Calculated properties

Formula, Symmetry, System, Theory, Computed bandgap [eV]
iron monoselenide, No. 13, -, r2SCAN+rVV10, 0.00
scandium thiophosphate, No. 52, -, HSE06, 3.10
Cu2TiO3(SeO3), No. 2, -, r2SCAN+rVV10, 0.96
CsBaBi, Pnma, start: r²SCAN, GW (G₀W₀@r2SCAN), 1.74
Rb2AgNbS4, No. 70, -, HSEsol, 3.12
SrMn3HfN5, No. 63, -, r2SCAN, 0.00
AlWO4, P21/m, -, GW (G₀W₀@r2SCAN), 3.13
MnAs2, No. 58, -, PBEsol, 0.00